## the gas-phase reaction CH3CH(CH3)CH2CH(CH3)CH3 → CH3CH(CH2)CH3 + CH3CHCH3
r²SCAN+rVV10//PBE0-D3(BJ) results
ΔH_298K of reaction: 320.2 kJ/mol

## gas-phase reaction HMe-amd → CH3NC(CH3)NCH2 + H2, HMe-amd: N,N'-dimethylacetamidine
ωB97M-V//PBE0-D3(BJ) results
remark: not checked against measurements
ΔH_298K of reaction: 139.8 kJ/mol

## gas-phase ligand-exchange reaction GeCl4 + Si2H6 → GeHCl3 + SiH3SiH2Cl
PW6B95-D3(BJ)//ωB97X-D3(BJ) results
remark: not checked against measurements
298 K reaction enthalpy: -26.5 kJ/mol

## gas-phase reaction AlH2F → AlF + H2
r²SCAN+rVV10//PBE0-D3(BJ) results
remark: not checked against measurements
ΔH_298K of reaction: 72.6 kJ/mol

## gas-phase reaction CH3C(CH2)OH → CH2CCH2 + H2O
PBE0-D3(BJ) results
remark: not checked against measurements
ΔH_298K of reaction: 131.0 kJ/mol
ΔS_rxn (298 K, 1 bar): 144 J/(mol K)

## the gas-phase reaction HfCp2Me2 + HF → HfCpMe2F + CpH
r²SCAN-D4//PBE0-D3(BJ) results
remark: not checked against measurements
ΔH_298K for the reaction: -38.9 kJ/mol

## gas-phase reaction CH2CHCHCH2 → CH2CHCCH2 + H
r²SCAN+rVV10//PBE0-D3(BJ) results
ΔH_298K of reaction: 389.4 kJ/mol

## gas-phase reaction SiH3OCH(CH2N(CH3)2)(CH3) → CH3N(CH3)CH2C(CH3)O + SiH4
RPBE//PBE0-D3(BJ) results
remark: not checked against measurements
ΔH_298K of reaction: 85.1 kJ/mol

## gas-phase reaction Ru(dmbd)(CO)2 + cyclo[NHSiH2NHSiH2] → RuH(cyclo[NSiH2NHSiH2])(dmbd)(CO)2, second reactant: a molecular model of a silazane ring of two Si; surface modeled: silicon nitride; dmbd: 2,3-dimethylbutadiene
PW6B95-D3(BJ)//ωB97X-D3(BJ) results
remark: not checked against measurements; the pair has a much lower bound form, so the molecule may stay on the site instead; a structure keeps a stray imaginary mode
298 K reaction enthalpy: 7.1 kJ/mol

## gas-phase reaction cyclo[CH(CH(CH3)2)CH2CH2CH(CH3)CH2CH2] → cyclo[CH(CH3)CH2CH2CH(CHCH3)CH2CH2] + CH3
RPBE//PBE0-D3(BJ) results
remark: not checked against measurements
ΔH_298K of reaction: 302.5 kJ/mol

## gas-phase reaction Mg(OEt)2 + H2O → Mg(OH)(OEt) + EtOH
ωB97M-V//PBE0-D3(BJ) results
remark: not checked against measurements
ΔH_298K for the reaction: -0.3 kJ/mol
Gibbs free energy of reaction at 298 K and 1 bar: -8 kJ/mol
Gibbs free energy of reaction at 500 K and 1 bar: -16 kJ/mol
Gibbs free energy of reaction at 700 K and 1 bar: -24 kJ/mol

## gas-phase reaction CH3CCN(CH3)CH3 → CH3N(CH3)CCCH2 + H
optB88-vdW//PBE0-D3(BJ) results
remark: not checked against measurements
ΔH_298K of reaction: 342.2 kJ/mol

## the gas-phase silylation MoF6 + SiHCl3 → Mo(SiCl3)F5 + HF
PBE0-D3(BJ)//ωB97X-D3(BJ) results
remark: not checked against measurements
298 K reaction enthalpy: 81.9 kJ/mol

## gas-phase reaction Al(MeCp)I2 → Al(MeCp)I + I
rev-vdW-DF2//PBE0-D3(BJ) results
remark: not checked against measurements
ΔH_298K of reaction: 289.8 kJ/mol

## gas-phase reaction Ru(acac)3 → Ru(CH3C(O)CHCO)(acac)2 + CH3, acac: acetylacetonate
rev-vdW-DF2//PBE0-D3(BJ) results
remark: not checked against measurements
ΔH_298K of reaction: 234.5 kJ/mol

## gas-phase reaction Rh(allyl)(chd) + H2 → RhH(chd) + propene, chd: 1,3-cyclohexadiene
ωB97M-V//PBE0-D3(BJ) results
remark: not checked against measurements
ΔH_298K for the reaction: 109.8 kJ/mol
Gibbs free energy of reaction at 298 K and 1 bar: 88 kJ/mol
Gibbs free energy of reaction at 500 K and 1 bar: 72 kJ/mol
Gibbs free energy of reaction at 700 K and 1 bar: 58 kJ/mol